Calculated properties

[r2SCAN+rVV10] C₇H₁₅NO₁₀Zn in P1̄: energy offset between the first and second valence bands = 0.01 eV
[r2SCAN+rVV10] C20H22F4O6S2 in C2: energy offset between the first and second valence bands = 0.00 eV
[r2SCAN+rVV10] NaAcOBr2 in P4/nmm: energy offset between the first and second valence bands = 0.00 eV
[r²SCAN] Ba3Ga3N5 in P-1: energy offset between the first and second valence bands = 0.05 eV